Calculated properties

According to vdW-DF-cx, HfZrCo6B (space group P4mm) has an electronic DOS in a window of about ±0.2 eV centered on the Fermi energy of 0.813 states/eV per atom, an electron spin polarization in an energy window around EF of -50.86 % and a largest local spin magnetic moment μ_spin of 0.635 μ_B.